Calculated properties

Compound & System & Functional & Remark & Result \\
\hline
aqueous cleavage of the Si-O bond of Si(OH)3-OSiH3 (a cluster model of SiO2) by water (helped by acetic acid) & 3 further explicit waters, etchant at 1 mol/L, an alternative to the lowest path found, associative path & ωB97M-V/C-PCM//B3LYP-D4 & this method missed its lab check & Gibbs free energy of activation ΔG‡ at 25 °C for the greatest climb from the reactants or any previously reached minimum 88.0 kJ mol⁻¹ \\
gas-phase dissociation TiF4(NCMe)⁻ (in loosely held pieces) → TiF3(NCMe)⁻ + F & NCMe: acetonitrile & ωB97M-V//ωB97X-D3(BJ) & not checked against measurements; a ground state's spin is unsure; spin-contaminated & dissociation energy at 0 K 6.15 eV \\
Sb at the Cu(111)/β-Si$_3$N$_4$(0001) coincidence interface & one solute atom per 0.50 nm², matched at 9:1 surface cells, rotated by 0°, Si3N4 strained by -0.3% and -0.3% & PBEsol & the same calculation in r2SCAN missed its lab check; an idealized interface, with no sites tried inside the Si3N4; the conductor would break within itself first; the fracture surfaces are metastable & Rice-Wang change in work of separation per solute atom, solute on the Cu fracture surface (negative if embrittling) -1.50 eV \\
otherwise clean silicon (001) surface with 2×1 periodicity and a single phosphorus atom immediately below the reaction site & reaction SiH2* → SiH* + H* (decomposition of an adsorbed fragment; the group's H moves to a surface Si atom that is bonded to its site) bridging neighbouring atoms of two dimers in one row (Si and Si), 2.36 nm² cell & transition-state theory on r2SCAN+rVV10 & this method missed its lab check on barriers & log10 of the rate coefficient for crossing the barrier, in s⁻¹, at 400 °C 6.2; log10 of the rate coefficient for crossing the barrier, in s⁻¹, at 600 °C 7.8; log10 of the rate coefficient for crossing the barrier, in s⁻¹, at 800 °C 8.8; log10 of the rate coefficient for crossing the barrier, in s⁻¹, at 1000 °C 9.5 \\
tetragonal (P42/nmc) Hf0.5Zr0.5O2 with Se on 3.12% of the anion sites & stress-free, one quasi-random Hf16Zr16O62Se2 cell & r2SCAN+rVV10 & not checked against measurements; the tetragonal cell is distorted, and is tetragonal only on average & average high-frequency dielectric constant ε$_∞$ 5.11 \\
amorphous MoO$_3$ with an OH density of 4.1 nm⁻², as a model of native Mo oxide & reaction C6H6N* + H* → aniline at a full inhibitor layer of aniline (bound by aniline + OH* → C6H6N* + H2O; 2.7 per nm²), 1.46 nm² cell & transition-state theory on rev-vdW-DF2//r2SCAN+rVV10 & r2SCAN+rVV10 missed its lab check on layers' densities and losses; from a constrained structure, not a true saddle; one patch of a glass that a learned potential made; with estimated vibrations & Arrhenius parameter E$_a$ for the forward rate constant at 250 °C 0.59 eV; log10 of the forward reaction rate constant in s⁻¹, T = 250 °C 7.8 \\
a-InGaZnO$_4$ (cooling rate 3 K/ps) & In atom (bonded to 5 O at 2.08 to 2.21 Å), defect-free, quenched sample 7 & HSE06 on r2SCAN geometries & such values missed their lab check, which had only other elements; a learned potential made the glass & ¹¹⁵In quadrupolar coupling constant C_Q -146 MHz \\
surface reaction cyclo[CH(SiH)CHCHCHCH]* → cyclo[CH(Si)CHCHCHCH]* + H* on a CsCl-type RuSi(110) surface terminated by both Ru and Si & - & optB88-vdW//rev-vdW-DF2 & the same calculation in rev-vdW-DF2 missed its lab check & energy barrier for the surface reaction from the adsorbed initial state 0.75 eV \\
Pt(111) with a terrace Cl coverage of 0.9 nm⁻² & etch step *PtCl + *Cl → PtCl2(g) (the Pt is an adatom, and takes Cl from the terrace), 1.07 nm² cell & r2SCAN+rVV10 & its electronic state is in doubt; the saddle may be that of another motion & Pt-Cl separation at the saddle point (bond formed in the reaction) 3.84 Å; Pt-Cl distance at the transition state, a bond that the reaction breaks, shorter of two 3.23 Å; Pt–Cl distance at the saddle point, longer of two bonds broken by the reaction 3.26 Å; lower bound on the barrier's imaginary frequency along the reaction coordinate at the transition state 44 cm-1 \\
SiClOC(CH$_3$)(CHC(CH$_3$)(O))* → acac* + SiCl* on the Si-terminated PtSi(011) surface (b < a < c) & acac: acetylacetonate & RPBE//rev-vdW-DF2 & the barrier may be too low, as DFT didn't follow the whole path & energy barrier for the surface reaction from the adsorbed initial state 1.19 eV \\
elementary step CH$_3$C(CH$_3$)NC(CH$_3$)(O)O* + * → CH$_3$C(CH$_3$)N* + CH$_3$C(O)O* on Cu(111) & - & RPBE//rev-vdW-DF2 & - & energy barrier for the surface reaction from the adsorbed initial state 0.23 eV \\
ferroelectric orthorhombic HfO$_2$ & complex formed by substitutional N on the O site and an O vacancy defect (N$_\text{O}$–Vac$_\text{O}$), charge 0, spin 1/2, on the O site with 3 Hf at a mean 2.10 Å and the O site with 4 Hf at a mean 2.18 Å, about C1 symmetry, nucleus: O with 3 Hf at 2.06 to 2.15 Å, 2.1 Å from the atom with the most spin & r2SCAN on HSE06 geometries & the electron may be partly the host's own; in a test radical the isotropic part was over 25% off the all-electron value & isotropic hyperfine interaction with the oxygen-17 nucleus -13.1 MHz; b(¹⁷O) in A∥ = a + 2b -3.53 MHz \\
CH$_3$CHCH$_2$(ads) → CH$_3$CHCH(ads) + H(ads) on the Ru(0001) surface & - & harmonic transition-state theory on RPBE//rev-vdW-DF2 & - & log10 k$_f$(200 °C) in s⁻¹ 11.5; log10 k$_f$(300 °C) in s⁻¹ 11.8; log10 k$_f$(400 °C) in s⁻¹ 12.0; lg(k$_{rev}$/s⁻¹) at 300 °C, site-normalised, unit coverages 7.7; log₁₀ of the surface reaction probability per collision from the gas phase at 300 °C -2.6 \\
a-In–Ga–Zn–O with cation ratio In:Ga:Zn = 1:3:2 & Ga atom (bonded to 4 O; 3.02 Å from the defect) at an O vacancy (charge +2; the missing O was bonded to 1 In, 1 Ga and 2 Zn; nearest metals In at 2.4 Å, Zn at 2.5 Å, Zn at 2.8 Å, Ga at 3.0 Å and Ga at 3.3 Å) & r²SCAN & not checked against measurements; a learned potential made the glass; without the cell's charged background, about 0.2 eV higher per unit of positive charge; with the core hole its sign may differ & initial-state Ga 1s binding energy relative to the average for gallium in the defect-free film 0.06 eV; initial-state Ga 1s core-level binding energy shift relative to the same atom in the defect-free structure 0.32 eV \\
Pca2_1 ZrO$_2$(111) ferroelectric capacitor with N-terminated VN(111) electrodes under short-circuit boundary conditions & 6 cation planes thick, rock-salt VN strained to fit the film, abrupt single-domain model, polarization counted from cubic fluorite & r2SCAN+rVV10 & not checked against measurements; the electrode is strained by up to 6.5%; an electrode reconstructed & P$_z$(film center)/P$_z$(bulk) 110 % \\
beta-Si$_3$N$_4$ & Si on the N site (Si$_\text{N}$), on the N site with 3 Si neighbours at a mean 1.73 Å, net spin 1 μB at charge +2 and 0 μB at charge +1 & r²SCAN & one charge would lose its carrier to a band; from an extrapolated curve; such barriers missed their lab check, and real ones can be far lower & Marcus barrier height for hole trapping at the defect with charge +1 0.31 eV \\